Simulation summary

surface-bound SiCl on the (111) facet of molybdenum, 1.2 nm² cell / rev-vdW-DF2 / work function of the adsorbate-covered surface at 7.5 per nm²: 5.43 eV / adsorbate Bader charge, averaged over the adlayer, at 7.5 adsorbates/nm²: -0.38 e / work function of the adsorbate-covered surface at 10.0 per nm²: 5.65 eV / adsorbate Bader charge, averaged over the adlayer, at 10.0 adsorbates/nm²: -0.24 e / work function of the adsorbate-covered surface at 10.8 per nm²: 5.50 eV / adsorbate Bader charge, averaged over the adlayer, at 10.8 adsorbates/nm²: -0.21 e
SiCl(CH3)2* → SiClCH3* + CH3* on Ir(111) / RPBE//rev-vdW-DF2 (remark: not checked against measurements) / ΔE_r (each adsorbed species calculated separately): -0.24 eV
gas-phase ion-pair formation e⁻ + n-C3F7OCF=CF2 → n-C3F7⁺ + CF2CFO⁻ + e⁻, parent molecule: perfluoro(propyl vinyl ether) / PBE0-D3(BJ)//ωB97X-D3(BJ) (remark: not checked against measurements) / reaction threshold energy from thermochemistry at 0 K: 9.18 eV
gaseous chlorosilane (SiH3Cl), Si atom (bonded to 3 H and Cl), isolated molecule / r2SCAN+rVV10 / interatomic distance between bonded Si and H atoms: 1.48 Å / interatomic distance between bonded Si and Cl atoms: 2.05 Å
a free-standing (010) film of 6 cation layers cut from polar orthorhombic (Pca21) ZrO2, polar axis c, with 2 H2O taken up on each face per 27 Å² cell / r2SCAN+rVV10 (remark: not checked against measurements; sensitive to the arrangement of H; the k-mesh can miss a band edge) / VBM depth below the mean vacuum level of the two faces: 7.26 eV / χ (mean of both faces): 2.75 eV / calculated energy band gap (counting any surface states): 4.50 eV
monoclinic (P21/c) Hf0.5Zr0.5O2 with Y on 12.5% of the cation sites and Ta on 12.5% of the cation sites, stress-free, one quasi-random Hf12Zr12Y4Ta4O64 cell / r2SCAN / average low-frequency dielectric constant at constant strain: 19.7 / lowest principal static κ at fixed strain: 16.0 / second-largest principal static permittivity at constant strain: 20.6 / maximum principal static dielectric constant, strain-clamped: 22.6
(0001)-oriented β-Si3N4 with surface concentrations of 6.0 × 10¹⁴ NH2/cm² and 6.0 × 10¹⁴ NH/cm², C atom (in C4H12NSi; bonded to N and 3 C) of the adsorbed product of the step N-H* + SiH2(NHtBu)2 → N-SiH2(NHtBu)* + tBuNH2, coverage 0.67 per nm² / PBEsol ΔSCF on r2SCAN+rVV10 geometries (remark: its lab check passed, but had no case like this; the product may have lower forms) / C 1s core-electron binding energy (CEBE) from the adsorbate-free substrate's vacuum level on a scale anchored to one measured line: 290.59 eV
rearranged form of α-cristobalite SiO2(101) with NH2, recoil ejection of H from the surface, kick along the outward normal to the H atom, which has 1 H-N bond to the surface and is outermost, 1.63 nm² cell at 0 K, one trajectory after a recoil of 5.469 eV / r2SCAN molecular dynamics / local magnetic moment in the atomic spheres of the H at 1.81 fs: 0.00 μB / local magnetic moment in the atomic spheres of the H at 4.56 fs: 0.25 μB / local magnetic moment in the atomic spheres of the H at 10.46 fs: 0.36 μB / local magnetic moment in the atomic spheres of the H at 17.38 fs: 0.38 μB / local magnetic moment in the atomic spheres of the H at 26.19 fs: 0.38 μB